DFT results

Calculations on Ba2Al3GaO8 in P1 with GGA-PBEsol yield a bulk elastic modulus of 81 GPa.
With r²SCAN, we obtain for SrBa2Zn2Ga2 in R-3m a basal-plane resistivity due to electron-phonon scattering at 300 K of 63.81 micro-ohm cm, a phonon-limited resistivity along the c axis at 300 K of 363.9 micro-ohm cm, an EPC constant λ of 0.417 and an electron mean free path (EMFP) at 300 K of 4.188 nm.
Calculations on CsRb2TaSe4 in I-42m, #121 with v2-sregTM yield a me* of 0.84 m0.
Calculations on CdAs2 in P43212, #96 with GGA-PBEsol (remark: doubtful: the k-mesh, or the interpolation on it, may be too coarse) yield an ε∞ (isotropic average) of 12.94. In the lab, CdAs2 (I4122) shows an electronic permittivity of 10 (high-frequency reflectivity).
Calculations on HfPtPdAu in I-4m2, #119 (constrained to the HfPtPdCu lattice) with HSE yield a density of states N(E) averaged over approximately EF ± 0.2 eV of 0.232 states/eV per atom and an average Fermi velocity of 8.168 10⁵ m/s.
With GGA-PBEsol, we obtain for GaAl3As3Sb in Pmm2 a calculated bandgap energy of 0.81 eV.
Calculations on In4AlP4Bi in Imm2, #44 with mBEEF yield a density of states N(E) averaged over approximately EF ± 0.2 eV of 0.054 states/eV per atom.
Calculations on La2Rh3Ge in R-3m, #166 with r²SCAN yield an atomic volume of 19.0 Å³ per atom.
With HSE, we obtain for LaInO3 in Imma, #74 a calculated direct gap Eg,dir of 4.293 eV.
With HSE, we obtain for Ga4AlBN6 in R3 a calculated bandgap energy of 4.10 eV.
Calculations on Cs3AgAuCl2Br3 in I4mm, #107 with HSE yield a calculated bandgap energy of 2.61 eV.
With MACE-MPA-0 (machine-learned potential), we obtain for Cs2SrMnBr6 in Fm-3m a Hill shear modulus of 9.88 GPa, an E_VRH of 25.80 GPa, an elastic stiffness c11 of 35.58 GPa, an elastic stiffness c12 of 15.48 GPa, an elastic stiffness c44 of 9.76 GPa and a Voigt-Reuss-Hill Poisson ratio ν_VRH of 0.306.